Formula & Space group & Functional & Computed largest energy gap near the Fermi level [eV] & Computed energy gap between occupied and unoccupied states [eV] \\
\hline
Pb$_{7}$Se$_{2}$Te$_{5}$ & P-1, No. 2 & DFT-PBEsol & 0.503 & 0.503 \\